First-principles data

crystal & symmetry & case & theory & remark & result \\
\hline
Mg$_2$GeSiN$_4$ & Pc & - & mBJ & - & hole mass (harmonic mean over directions) 1.998 m_e \\
titanium orthosilicate (TiSiO$_4$) & P$\bar{3}$m1 & - & MACE-MPA-0 (machine-learned potential) & - & volume 20.6 Å³ per atom \\
GeSi$_3$C$_3$Sn & Pmm2 & +3% uniaxial deformation along [100] & DFT-PBE & - & lattice constant a 3.232 Å; lattice constant b 7.357 Å; lattice constant c 4.724 Å; density 4.607 g/cm³; mean distance to the nearest neighbour 2.035 Å; shortest distance from Si to its first shell of neighbours 1.904 Å \\
Li$_2$NbOsSe$_6$ & R3 & - & SevenNet-0 (machine-learned potential) & - & formation energy -0.45 eV per atom \\
WNbSe$_4$ & P$\bar{3}$m1 & - & GFN1-xTB (tight binding) & - & volume 18.3 Å³ per atom \\
InGa$_2$AlSb$_4$ & Pmm2 & under 2 GPa pressure & PET-OMat-S (machine-learned potential) & - & lowest optical phonon at the zone centre (negative if imaginary) 37.22 cm⁻¹ \\
Nb7MoN8 & Pmm2 & +2.4% biaxial strain in the (010) plane & DFT (r2SCAN) & - & lattice constant a 3.030 Å; lattice constant b 11.03 Å; lattice constant c 5.241 Å; density 8.134 g/cm³; mean distance to the nearest neighbour 2.218 Å; shortest distance from N to its first shell of neighbours 2.202 Å \\
ordered ZnS$_{0.6}$Se$_{0.4}$ & R3m & sheared by +4.5% between the [11$\bar{2}$0] and [1$\bar{1}$00] axes & mBJ & - & computed smallest direct gap 2.871 eV \\
FePtGe$_2$ & P2$_1$ & -1.2% biaxial strain parallel to (001) & DFT-PBE & - & net magnetic moment 0.00 μB per atom \\
RbCa$_4$AsO$_3$ & P$\bar{6}$m2 & - & revTPSS & - & mean electron effective mass 0.38 electron masses \\
NiCu$_3$Al$_4$ & P4/mmm & - & SCAN & - & density of states within about 0.2 eV of the Fermi level 0.220 states/eV per atom \\
spinel LiTi$_2$O$_4$ & Fd$\bar{3}$m & - & MACE-MPA-0 (machine-learned potential) & - & formation energy -3.00 eV per atom \\
ordered Al$_{0.75}$Ga$_{0.25}$As & P$\bar{4}$3m & +1.5% biaxial strain parallel to (111) & DFT-PBE & - & mean electron effective mass 0.14 electron masses \\
NbTi$_5$C$_2$N$_2$ & C2 & +2% biaxial strain parallel to (001) & DFT-PBEsol & - & computed band gap 0.00 eV \\
SrYCo$_4$C$_4$ & F222 & - & revPBE & - & density of states within about 0.2 eV of the Fermi level 0.723 states/eV per atom \\
ZrSiC2 & P3m1 & - & MACE-MPA-0 (machine-learned potential) & - & volume 13.4 Å³ per atom \\
CoCuSn$_2$ & P$\bar{3}$m1 & -0.8% biaxial strain parallel to (11$\bar{2}$0) & DFT-PBEsol & - & lattice constant a 3.959 Å; lattice constant c 5.003 Å; density 8.726 g/cm³; mean distance to the nearest neighbour 2.532 Å; shortest distance from Cu to its first shell of neighbours 2.501 Å; longest distance from Cu to its first shell of neighbours 2.667 Å \\
SnHg$_2$SeTe$_2$ & P3m1 & - & DFT (LDA) & - & computed band gap 0.00 eV \\
Be$_2$ZnCdO$_4$ & Pm & -1% uniaxial deformation along [100] & DFT-PBEsol & - & longest distance from Be to its first shell of neighbours 1.756 Å; mean transverse strain 0.257 % \\
Cu$_6$GaPb & Pmm2 & - & r²SCAN+D3(BJ) & doubtful: it includes the strain energy of another functional's geometry & formation energy 0.06 eV per atom \\
Mg2TiMnO6 & P4/mmm & - & AM05 & not the ground state; doubtful & density of states within about 0.2 eV of the Fermi level 0.081 states/eV per atom; spin polarisation near the Fermi level 79.71 % \\
CrFeAs$_2$ & P$\bar{3}$m1 & - & DFT (LDA) & doubtful: it includes the strain energy of another functional's geometry & formation energy -0.05 eV per atom \\
ordered GeS$_{0.5}$Te$_{0.5}$ & Cm & -2.25% biaxial strain parallel to (100) & GW (G0W0 from PBE) & - & computed smallest direct gap 0.427 eV \\
AgO & P42/mmc & -0.8% biaxial strain in the (001) plane & DFT (LDA) & - & density of states within about 0.2 eV of the Fermi level 0.452 states/eV per atom; mean Fermi velocity 3.514 10⁵ m/s \\